First-principles data

compound & system & functional & remark & binding energy E$_b$ of the aluminum 2p3/2 level with respect to the vacuum level of the surface without adsorbates (calibrated to one measured line) [eV] \\
\hline
Al$_2$O$_3$ (amorphous, 7.2 surface OH per nm²) & Al atom (bonded to H and 2 C, and to O of the surface) of intact adsorbed AlHMe2, coverage 0.90 per nm² & PBEsol ΔSCF on r2SCAN+rVV10 geometries & its lab check passed, but had no case like this; one small patch, and a learned potential made the glass; the surface is metastable, as it has a lower form; its calibration, in a metal, may not carry over; a bond of the surface opens & 77.57 \\